formula	space group	system	functional	remark	formation energy from the elements [eV/atom]
trigonal WSiC₂	P3m1	-	DFT (PBEsol)	-	0.26
hexagonal titanium molybdenum sulfide (TiMoS₄)	P-6m2	-	DFT-LDA	doubtful: it includes the strain energy of another functional's geometry	-1.20
rhombohedral titanium ruthenium oxide (TiRuO₃)	R3c	-	DFT-LDA	doubtful: it includes the strain energy of another functional's geometry	-2.35
GeSi3C4	R3m	-	DFT (PBEsol)	-	0.57
tetragonal ordered SrZr₀.₅Ti₀.₅O₃	P4/mmm	-	DFT (PBEsol)	-	-3.31
MgEu4Tl	Fmmm	-	PBE+U	-	-0.03
orthorhombic intermetallic Fe₂CoNi	Pmm2	-	SevenNet-0 (machine-learned potential)	-	-0.05
BiAsSeTe₂	-	2D sheet	WC	-	-0.12
CuInSn	Cm	-	SevenNet-l3i5 (machine-learned potential)	doubtful	0.11
hexagonal KSnAsCl₂	P-6m2	-	DFT (PBE)	-	-0.84
Hf2TiN2O	I4/mmm	-	SevenNet-l3i5 (machine-learned potential)	-	-1.95
SnSiMoO6	R3	-	MS2	doubtful: it includes the strain energy of another functional's geometry	-2.04
orthorhombic lead tin titanium oxide (Pb₂SnTiO₆)	Pmm2	-	PW91	-	-1.92
Fe4CoNi	Amm2	-	DFT (PBEsol)	doubtful: it includes the strain energy of another functional's geometry	0.04
In2SeS	P-6m2	-	PBE+D3(BJ)	-	-0.53
rhombohedral Ta₂Si₄C₅	R-3m	-	DFT-LDA	doubtful: it includes the strain energy of another functional's geometry	-0.05